Formula & Space group & System & Functional & Remark & Result & lab value \\
\hline
ordered In₀.₃₇₅Ga₀.₂₅Al₀.₃₇₅N & No. 156 & neutral Al_Ga (site 2 of 2), 48 atoms per supercell & r2SCAN & - & mean outward shift of the defect site's first shell of neighbours -0.054 Å; largest shift of a host atom 0.061 Å & - \\
rutile hafnium oxide (001) surface & - & slab thickness = 8.0 Å & WC & doubtful: it includes the strain energy of another functional's geometry & surface energy 2.17 J/m2 & - \\
NbSeSBr₂ & No. 12 & ultrathin sheet, 2-layer & LDA & - & ionization energy 5.68 eV & - \\
Pt2GeSi & P4mm & neutral Pt-on-Ge antisite, 32-atom cell & PBEsol & - & mean outward shift of the defect site's first shell of neighbours 0.116 Å; largest shift of a host atom 0.238 Å & - \\
Ti₂BC & - & (100) thin film, film thickness ~9 Å, plane indexed on the ordered lattice, Zr replacing the outermost Ti atoms & r2SCAN & - & density of states within about 0.2 eV of the Fermi level 0.358 states/eV per atom & - \\
thallium metavanadate (TlVO₃) & No. 57 & (010)-oriented surface, slab thickness = 21.9 Å & PET-OMAD-S (machine-learned potential) & - & surface energy 0.22 J/m2 & - \\
Cs₄Bi₂AsCl₃ & No. 8 & - & r2SCAN & - & mean distance from As to its nearest neighbour 2.595 Å; mean distance from Bi to its nearest neighbour 2.595 Å & - \\
Cd₃SeTe₂ (010) surface & No. 44 & slab thickness = 20.2 Å & PBEsol+D3(BJ) & - & electron affinity 4.47 eV & - \\
ordered Sn₀.₂₅Si₀.₇₅ & No. 156 & - & PBE & - & lattice constant a 4.054 Å; lattice constant c 6.732 Å; density 3.518 g/cm³; mean distance to the nearest neighbour 2.438 Å; mean distance from Sn to its 4 nearest neighbours 2.566 Å & - \\
LaLuSc₂Al₄O₁₂ & No. 12 & - & PBE & - & mean distance from La to its 6 nearest neighbours 2.375 Å; mean distance from Lu to its 6 nearest neighbours 2.200 Å & - \\
ordered In₀.₅Ga₀.₅AlO₃ & No. 8 & - & SevenNet-0+D3(BJ) (machine-learned potential) & - & formation energy -2.42 eV/atom & - \\
Ti₂ZrSSe₅ & No. 156 & neutral Va_S, 36 atoms per supercell & GFN1-xTB (tight binding) & - & density of states within about 0.4 eV of the Fermi level 0.903 states/eV per atom & - \\
marcasite iron disulfide & - & - & PBE & doubtful: it includes the strain energy of another functional's geometry & formation energy -0.51 eV/atom & formation enthalpy -169.4 kJ/mol (marcasite, 298 K) \\
InGaAlAs₃ (112̄0) surface & No. 156 & slab thickness = 8.3 Å & r²SCAN+D3(BJ) & - & ionization energy 5.35 eV & - \\
Si₄GeC₃ & No. 215 & N_Ge, 1-in-4 replacement & PBE & - & substitution energy -4.39 eV & - \\
Bi₃SbTe₆ & No. 8 & neutral Va_Te (site 5 of 6), 30 atoms per supercell, pure elements as reference & PBE+D3(BJ) & - & formation energy 1.94 eV & - \\